{"compound": "TaRu5", "space_group": "C2/c", "system": "neutral vacant tantalum site, 36-atom cell, Ru-rich", "method": "WC", "remark": "doubtful: it includes the strain energy of another functional's geometry", "E_f [eV]": 3.31}
{"compound": "Ca4GaSb", "space_group": "P4/mmm", "system": "neutral gallium antisite on the antimony site, 24-atom cell, from the pure elements", "method": "LDA", "E_f [eV]": 2.29}
{"compound": "SrCuMnSe3", "space_group": "P21/m", "system": "neutral vacant selenium site (next to 3 Mn), 24-atom cell, from the pure elements", "method": "r²SCAN", "E_f [eV]": 1.15}
{"compound": "Ti3GeO8", "space_group": "P2", "system": "neutral Ti vacancy (site 1 of 3), 24-atom cell, from the pure elements", "method": "SevenNet-l3i5 (machine-learned potential)", "E_f [eV]": 14.43}
{"compound": "Cd5Zn2Se3Te4", "space_group": "R3m", "system": "neutral vacant cadmium site (site 1 of 5), 42-atom cell, from the pure elements", "method": "r²SCAN+rVV10", "remark": "doubtful: it includes the strain energy of another functional's geometry", "E_f [eV]": 3.72}
{"compound": "Ti3TaCo8", "space_group": "R3m", "system": "neutral vacant cobalt site (site 1 of 4), 36-atom cell, from the pure elements", "method": "r²SCAN", "remark": "doubtful", "E_f [eV]": 2.08}
{"compound": "SrPd2GaSi", "space_group": "P4/nmm", "system": "neutral vacant palladium site (4-fold site), 40-atom cell, from the pure elements", "method": "r²SCAN+SOC", "remark": "doubtful: it includes the strain energy of another functional's geometry", "E_f [eV]": 2.04}
{"compound": "ScZn3InO6", "space_group": "R3m", "system": "neutral vacant zinc site (site 3 of 3), 33-atom cell, from the pure elements", "method": "LDA", "remark": "doubtful: it includes the strain energy of another functional's geometry", "E_f [eV]": 5.28}
{"compound": "AuCu2GeTe4", "space_group": "I-42m", "system": "neutral Cu vacancy, 32-atom cell, from the pure elements", "method": "r²SCAN", "E_f [eV]": 0.70}
{"compound": "Ti5NbC2N4", "space_group": "P3m1", "system": "neutral vacant carbon site (site 1 of 2), 48-atom cell, from the pure elements", "method": "HSE", "remark": "doubtful: it includes the strain energy of another functional's geometry", "E_f [eV]": 1.19}
{"compound": "Sc3P", "space_group": "Pnma", "system": "neutral Sc vacancy (14-fold site), 32-atom cell, Sc-rich", "method": "r²SCAN", "E_f [eV]": 2.73}
{"compound": "Pd2CuSn", "space_group": "P4/mmm", "system": "neutral Pd vacancy (next to 4 Cu, 4 Pd and 4 Sn), 32-atom cell, from the pure elements", "method": "PET-OMat-S (machine-learned potential)", "E_f [eV]": 1.30}
{"compound": "YPd6Ga4", "space_group": "P-6m2", "system": "neutral Y-on-Pd antisite (4-fold site), 33-atom cell, from the pure elements", "method": "vdW-DF3-opt1", "remark": "doubtful: it includes the strain energy of another functional's geometry", "E_f [eV]": 1.31}
{"compound": "ordered Sn0.1875Ge0.8125", "space_group": "Cm", "system": "neutral vacant germanium site (site 6 of 13), 48-atom cell, Ge-rich", "method": "LDA", "remark": "doubtful: it includes the strain energy of another functional's geometry", "E_f [eV]": 2.00}
{"compound": "SnGe2Si3N8", "space_group": "R3m", "system": "neutral vacant nitrogen site (next to 3 Si and 1 Sn), 28-atom cell, from the pure elements", "method": "HSE", "remark": "doubtful: it includes the strain energy of another functional's geometry", "E_f [eV]": 3.45}
{"compound": "CaLa2CBi", "space_group": "P4/mmm", "system": "neutral bismuth antisite on the calcium site, 30-atom cell, from the pure elements", "method": "MACE-MPA-0 (machine-learned potential)", "E_f [eV]": 0.40}